Computed values

Task: estimate the r²SCAN+rVV10 result for the reaction O-H* + Hf(MeCp)2Me(OMe) → O-Hf(MeCp)2Me* + MeOH (Hf(MeCp)2Me(OMe) = methoxo(methyl)bis(methylcyclopentadienyl)hafnium) at a full inhibitor layer of (dimethylamino)trimethylsilane (bound by SiMe3(NMe2) + H* → SiC3H9* + C2H7N; 2.8 per nm²), less one molecule per cell, on amorphous SiO2 with 4.1 OH per nm² (1.45 nm² cell) (remark: not checked against measurements; an unconfirmed saddle; one patch of a glass that a learned potential made; the slab has a lower form).
Answer: transition-state energy relative to the separated reactants -0.26 eV, activation barrier from the adsorbed state 0.73 eV and transition-state energy difference between the inhibited and uninhibited surfaces (inhibited − uninhibited, each at its best site) 0.54 eV

Q: What does optB88-vdW//r²SCAN+rVV10 give for the reaction Ru(dmbd)(CO)3 → RuC9H10O3(NH2)* (in which the surface's Si-N bond parts, with what it took from the surface in brackets; Ru(dmbd)(CO)3 = tricarbonyl(2,3-dimethylbutadiene)ruthenium) at a full inhibitor layer of acetic acid (bound by AcOH + NH2* → C2H3O2* + NH3; 4.3 per nm²) on amorphous Si3N4 with 4.3 NH2 and 4.3 NH per nm² (1.16 nm² cell) (remark: not checked against measurements; its edge-sharing tetrahedra may be unusually reactive; one patch of a glass that a learned potential made; the slab has a lower form)?
A: The transition-state energy relative to the separated reactants is 0.81 eV, the activation barrier from the adsorbed state is 1.73 eV, the transition-state energy difference between the inhibited and uninhibited surfaces (inhibited − uninhibited, each at its best site) is -0.04 eV and the reaction energy to the adsorbed products, relative to the separated reactants is -0.66 eV.

Task: estimate the rev-vdW-DF2//r²SCAN+rVV10 result for the reaction [C2H5O]* + HfI4 → I* + [C2H5O]HfI3 at a full inhibitor layer of ethanol (bound by EtOH → C2H5O* + ½ H2; 5.7 per nm²), less one molecule per cell, on clean Ru(0001) surface (1.57 nm² cell) (remark: not checked against measurements; a lower path may exist; from a constrained structure, not a true saddle; the top may be a constrained point on the way into the layer).
Answer: transition-state energy relative to the separated reactants -0.04 eV

Task: estimate the RPBE//r²SCAN+rVV10 result for the reaction Mo(cht)(CO)3 → C10H7MoO3* + H* (by C-H scission; Mo(cht)(CO)3 = tricarbonyl(cycloheptatriene)molybdenum) on clean W(110) surface (1.13 nm² cell) (remark: r2SCAN+rVV10 missed its lab check on barriers).
Answer: transition-state energy relative to the separated reactants -2.25 eV

Task: estimate the r²SCAN+rVV10 result for the reaction [C2H3O2]* + Mo(PhEt)2 → [C2H3O2]Mo(PhEt)* + PhEt (Mo(PhEt)2 = bis(ethylbenzene)molybdenum) at a full inhibitor layer of acetic acid (bound by AcOH + OH* → C2H3O2* + H2O; 5.4 per nm²), less one molecule per cell, on amorphous Al2O3 film surface with an areal OH density of 7.2/nm² (1.11 nm² cell) (remark: not checked against measurements; a higher saddle may lie on the way; an unconfirmed saddle; one patch of a glass that a learned potential made; the reference layer relaxed to a lower form; the slab has a lower form).
Answer: transition-state energy relative to the separated reactants 0.84 eV and activation barrier from the adsorbed state 1.49 eV